Simulation summary

With r2SCAN, we obtain for the (0001) facet of Co4Ni3 [#176] (7.9 Å thick) a work function of 4.89 eV.